crystal & symmetry & system & functional & result \\
\hline
Sc$_{12}$ZrIn$_3$ & P4/mmm, no. 123 & Sn on the In site (site 2 of 2), sublattice concentration 1/6 & DFT-PBEsol & DOS near E$_F$ (about ±0.4 eV) 1.382 states/eV per atom \\
χ-WCo$_3$ & - & - & DFT-r2SCAN & DOS near E$_F$ (about ±0.4 eV) 0.599 states/eV per atom; spin polarisation near the Fermi level -1.54 %; largest local magnetic moment (spin contribution) 0.753 μ_B \\
Zr$_4$AlAs & P4/mcc, no. 124 & - & DFT-PBEsol & DOS near E$_F$ (about ±0.4 eV) 0.655 states/eV per atom; Hill-averaged shear modulus G$_H$ 72.32 GPa; Hill Young's modulus E$_H$ 180.7 GPa; C$_{11}$ 186.3 GPa; C$_{12}$ 73.89 GPa; C$_{13}$ 91.51 GPa \\
Ir2Ni & I4/mmm & Au substituting for Ni, 1 in 9 & DFT-PBEsol & DOS near E$_F$ (about ±0.4 eV) 1.263 states/eV per atom \\
Co$_3$Ga$_2$Al & P4/mmm, no. 123 & - & BEEF-vdW & DOS near E$_F$ (about ±0.4 eV) 0.580 states/eV per atom \\
Mg$_{14}$CuBi & P$\bar{6}$m2, no. 187 & Al on the Mg site (next to 12 Mg), doped with 2.38% aluminum & DFT-r2SCAN & DOS near E$_F$ (about ±0.4 eV) 0.347 states/eV per atom \\
MgNbGa$_2$ & P4/mmm, no. 123 & Zn on the Mg site, sublattice concentration 1/8 & DFT-PBEsol & DOS near E$_F$ (about ±0.4 eV) 0.559 states/eV per atom \\
Ir$_5$Rh$_3$ & Cmmm, no. 65 & neutral missing Ir atom (site 3 of 3), 32-atom host supercell & DFT-r2SCAN & DOS near E$_F$ (about ±0.4 eV) 1.046 states/eV per atom \\